Calculated properties

r2SCAN meta-GGA predicts that monoclinic La4B2N5(110) surface [#12] has a surface energy per unit area of 1.1 J/m^2.